DFT results

- monoclinic CsAg$_3$Te$_2$ (C2/m): r²SCAN+rVV10 formation enthalpy -0.5 eV/atom
- orthorhombic Sc$_4$As$_3$S (Cmmm): r²SCAN formation enthalpy -1.8 eV/atom
- triclinic Mg$_8$Zn$_3$GeTe$_{12}$ (P1): r²SCAN+rVV10 formation enthalpy -0.8 eV/atom
- cubic Pt$_3$O$_4$ (triplatinum tetroxide) (Pm$\bar{3}$n): r²SCAN formation enthalpy -0.6 eV/atom; vs experimental value: Pt3O4 (phase not stated): formation enthalpy -171 kJ/mol
- triclinic Zr$_{15}$RuO$_{32}$ (P1): r²SCAN formation enthalpy -3.5 eV/atom
- tetragonal NaAg$_8$Al$_4$ (I4/mmm): r²SCAN formation enthalpy -0.1 eV/atom
- cubic MnCu$_3$ (Pm$\bar{3}$m): r²SCAN formation enthalpy 0.0 eV/atom
- SrAu2O4 (I41/a): r²SCAN+rVV10 formation enthalpy -1.3 eV/atom
- ScCd2 (Cmcm): r²SCAN formation enthalpy -0.1 eV/atom
- Sr16Zn7PbP16 (P1): HSEsol formation enthalpy -1.0 eV/atom
- triclinic Bi$_{16}$FeSn$_{15}$O$_{56}$ (P$\bar{1}$): r²SCAN formation enthalpy -1.6 eV/atom
- tetragonal AgCu$_{15}$P$_{16}$N$_{32}$ (I$\bar{4}$): r²SCANh formation enthalpy -0.3 eV/atom
- Zn15OsO16 (P1): r²SCAN formation enthalpy -1.5 eV/atom
- tetragonal Tl$_2$CdSnTe$_4$ (I$\bar{4}$2m): r²SCAN+rVV10 formation enthalpy -0.4 eV/atom
- tetragonal AgInTe$_2$ (silver indium ditelluride) (P$\bar{4}$m2): r²SCAN+rVV10 formation enthalpy -0.3 eV/atom; vs experimental value: AgInTe2 (I-42d): formation enthalpy -123 kJ/mol
- orthorhombic La$_2$Cu$_3$ (Cmcm): r²SCAN formation enthalpy -0.2 eV/atom
- tetragonal ordered In$_{0.5}$Ga$_{0.5}$Bi (I$\bar{4}$2d): r²SCAN formation enthalpy -0.1 eV/atom
- tetragonal ZnZr$_8$N$_4$ (I4/m): PBEsol formation enthalpy -1.3 eV/atom
- trigonal Ge$_5$As$_2$Te$_8$ (P$\bar{3}$m1): r²SCAN+rVV10 formation enthalpy 0.0 eV/atom
- tetragonal Ta$_3$Au$_4$ (I4/mmm): r²SCAN formation enthalpy -0.1 eV/atom
- triclinic CuGe$_{12}$Si$_{16}$Sb$_3$ (P1): r²SCAN formation enthalpy 0.1 eV/atom
- hexagonal KMgSb (P6$_3$/mmc): r²SCAN+rVV10 formation enthalpy -0.6 eV/atom
- orthorhombic MoIn$_{31}$P$_{32}$ (Cmm2): r²SCAN+rVV10 formation enthalpy -0.3 eV/atom
- orthorhombic Hg$_2$SiO$_4$ (Pbcn): r²SCAN+D4 formation enthalpy -1.5 eV/atom